First-principles data

gaseous GeO, name: germanium monoxide / ωB97M-V//ωB97X-D3(BJ) / proportion of Ge 4p character in the extra electron's orbital in the optimised anion structure 77 % / proportion of O 2p character in the extra electron's orbital in the optimised anion structure 15 % / proportion of the added electron's orbital lying outside the occupied shells of the free atoms at the optimized anion geometry 8 % / r.m.s. radius of the attached electron's orbital in the geometry-optimised anion 2.4 Å
gaseous GeMe2F2, name: difluorodimethylgermane / ωB97M-V//ωB97X-D3(BJ) (remark: the ion is at best metastable) / proportion of Ge 4p character in the extra electron's orbital in the optimised anion structure 44 % / proportion of Ge 4s character in the extra electron's orbital in the optimised anion structure 21 % / proportion of F 2p character in the extra electron's orbital in the optimised anion structure 18 % / proportion of C 2p character in the extra electron's orbital in the optimised anion structure 6 % / proportion of H 1s character in the extra electron's orbital in the optimised anion structure 5 % / proportion of the added electron's orbital lying outside the occupied shells of the free atoms at the optimized anion geometry 4 %
gaseous GeMe2I, name: iododimethylgermanium / ωB97M-V//ωB97X-D3(BJ) / proportion of Ge 4p character in the extra electron's orbital in the optimised anion structure 45 % / proportion of Ge 4s character in the extra electron's orbital in the optimised anion structure 21 % / proportion of I 5p character in the extra electron's orbital in the optimised anion structure 13 % / proportion of C 2p character in the extra electron's orbital in the optimised anion structure 12 % / proportion of H 1s character in the extra electron's orbital in the optimised anion structure 5 % / r.m.s. radius of the attached electron's orbital in the geometry-optimised anion 2.1 Å
gaseous Ge(OH)(OiPr), name: hydroxo(isopropoxo)germanium / ωB97M-V//ωB97X-D3(BJ) / proportion of Ge 4p character in the extra electron's orbital in the optimised anion structure 82 % / proportion of O 2p character in the extra electron's orbital in the optimised anion structure 12 % / proportion of the added electron's orbital lying outside the occupied shells of the free atoms at the optimized anion geometry 6 % / r.m.s. radius of the attached electron's orbital in the geometry-optimised anion 2.3 Å